We ran r²SCAN (on a learned potential's structures, which DFT didn't relax again where its forces were small, with any size correction from that potential's own relaxations) on TiSi2O6 (space group Pbcn) (ion: Cu, by: interstitial, directions: 1) and found that its interstitial Cu migration barrier along the lowest-energy path is 1.68 eV.

When TiBaO3 (space group P63/mmc) (ion: Cu, by: interstitial, directions: 1) is calculated with r²SCAN (on a learned potential's structures, which DFT didn't relax again where its forces were small, with any size correction from that potential's own relaxations), the interstitial Cu migration barrier along the lowest-energy path is 2.88 eV.

When orthorhombic HfCaO3 (ion: Cu, by: interstitial, directions: 1) is calculated with r²SCAN (on a learned potential's structures, which DFT didn't relax again where its forces were small, with any size correction from that potential's own relaxations), the interstitial Cu migration barrier along the lowest-energy path is 0.52 eV.

When Bi2Ca4O9 (space group P-3c1) is calculated with r²SCAN (on a learned potential's structures, which DFT didn't relax again where its forces were small, with any size correction from that potential's own relaxations), the interstitial Cu migration barrier along the lowest-energy path is 0.68 eV.

We ran r²SCAN+U (on a learned potential's structures, which DFT didn't relax again where its forces were small, with any size correction from that potential's own relaxations) on V3Rb2O8 (space group P4bm) (ion: Cu, by: interstitial, directions: 1) (remark: here with no correction for the supercell's size) and found that its interstitial Cu migration barrier along the lowest-energy path is 0.81 eV.

We ran r²SCAN+U (on a learned potential's structures, which DFT didn't relax again where its forces were small, with any size correction from that potential's own relaxations) on Cr4Al3MnO12 (space group P-1) (ion: Cu, by: interstitial, directions: 1) (remark: here with no correction for the supercell's size) and found that its interstitial Cu migration barrier along the lowest-energy path is 3.09 eV.

We ran r²SCAN (on a learned potential's structures, which DFT didn't relax again where its forces were small, with any size correction from that potential's own relaxations) on V4Al2O9 (space group P-3c1) (ion: Cu, by: interstitial, directions: 1) (remark: here with no correction for the supercell's size) and found that its interstitial Cu migration barrier along the lowest-energy path is 2.34 eV.

We ran r²SCAN (on a learned potential's structures, which DFT didn't relax again where its forces were small, with any size correction from that potential's own relaxations) on Mn2Gd2O7 (space group Fd-3m) (ion: Cu, by: interstitial, directions: 1) and found that its interstitial Cu migration barrier along the lowest-energy path is 1.80 eV.

We ran r²SCAN (on a learned potential's structures, which DFT didn't relax again where its forces were small, with any size correction from that potential's own relaxations) on Mo3Lu2O12 (space group C2/c) (ion: Cu, by: interstitial, directions: 1) and found that its interstitial Cu migration barrier along the lowest-energy path is 2.63 eV.

We ran r²SCAN (on a learned potential's structures, which DFT didn't relax again where its forces were small, with any size correction from that potential's own relaxations) on zinc-blende SiC (ion: Cu, by: interstitial, directions: 1) and found that its interstitial Cu migration barrier along the lowest-energy path is 1.66 eV.

We ran r²SCAN (on a learned potential's structures, which DFT didn't relax again where its forces were small, with any size correction from that potential's own relaxations) on PaLaO4 (space group Fd-3m) (ion: Cu, by: interstitial, directions: 1) and found that its interstitial Cu migration barrier along the lowest-energy path is 2.40 eV.

When Mn3P2O8 (space group P21/c) (ion: Cu, by: interstitial, directions: 1) is calculated with r²SCAN+U (on a learned potential's structures, which DFT didn't relax again where its forces were small, with any size correction from that potential's own relaxations), the interstitial Cu migration barrier along the lowest-energy path is 1.30 eV.

When V2Ni3O8 (space group R-3m) (ion: Cu, by: interstitial, directions: 1) is calculated with r²SCAN+U (on a learned potential's structures, which DFT didn't relax again where its forces were small, with any size correction from that potential's own relaxations), the interstitial Cu migration barrier along the lowest-energy path is 3.27 eV.

When Mo11La12O36 (space group P-1) is calculated with r²SCAN+U (on a learned potential's structures, which DFT didn't relax again where its forces were small, with any size correction from that potential's own relaxations), the interstitial Cu migration barrier along the lowest-energy path is 3.37 eV.

We ran r²SCAN (on a learned potential's structures, which DFT didn't relax again where its forces were small, with any size correction from that potential's own relaxations) on Ga2BeO4 (space group Cc) (ion: Cu, by: interstitial, directions: 1) and found that its interstitial Cu migration barrier along the lowest-energy path is 2.22 eV.

We ran r²SCAN (on a learned potential's structures, which DFT didn't relax again where its forces were small, with any size correction from that potential's own relaxations) on TaInNiMgO6 (space group R3) (ion: Cu, by: interstitial, directions: 1) and found that its interstitial Cu migration barrier along the lowest-energy path is 1.10 eV.

We ran r²SCAN (on a learned potential's structures, which DFT didn't relax again where its forces were small, with any size correction from that potential's own relaxations) on SnAl2MgN4 (space group P-421c) (ion: Cu, by: interstitial, directions: 1) and found that its interstitial Cu migration barrier along the lowest-energy path is 2.00 eV.

When FeSb2O4 (space group P42/mbc) is calculated with r²SCAN+U (on a learned potential's structures, which DFT didn't relax again where its forces were small, with any size correction from that potential's own relaxations), the interstitial Cu migration barrier along the lowest-energy path is 0.25 eV.

When GeSi2O6 (space group Pbcn) (ion: Cu, by: interstitial, directions: 1) is calculated with r²SCAN (on a learned potential's structures, which DFT didn't relax again where its forces were small, with any size correction from that potential's own relaxations), the interstitial Cu migration barrier along the lowest-energy path is 2.21 eV.

When TiZnSr2O5 (space group Ima2) (ion: Cu, by: interstitial, directions: 1) is calculated with r²SCAN (on a learned potential's structures, which DFT didn't relax again where its forces were small, with any size correction from that potential's own relaxations) (remark: here with no correction for the supercell's size), the interstitial Cu migration barrier along the lowest-energy path is 0.59 eV.

When AlInSr2O5 (space group Ima2) (ion: Cu, by: interstitial, directions: 1) is calculated with r²SCAN (on a learned potential's structures, which DFT didn't relax again where its forces were small, with any size correction from that potential's own relaxations) (remark: here with no correction for the supercell's size), the interstitial Cu migration barrier along the lowest-energy path is 1.15 eV.

We ran r²SCAN (on a learned potential's structures, which DFT didn't relax again where its forces were small, with any size correction from that potential's own relaxations) on m-HfO2 (ion: Cu, by: interstitial, directions: 1) (remark: here with no correction for the supercell's size) and found that its interstitial Cu migration barrier along the lowest-energy path is 1.93 eV.

When Ti6Fe6Zn11O32 (space group R3) is calculated with r²SCAN+U (on a learned potential's structures, which DFT didn't relax again where its forces were small, with any size correction from that potential's own relaxations) (remark: here with no correction for the supercell's size), the interstitial Cu migration barrier along the lowest-energy path is 1.82 eV.

When karrooite (MgTi2O5) (space group Cmcm) (ion: Cu, by: interstitial, directions: 1) is calculated with r²SCAN (on a learned potential's structures, which DFT didn't relax again where its forces were small, with any size correction from that potential's own relaxations), the interstitial Cu migration barrier along the lowest-energy path is 0.88 eV.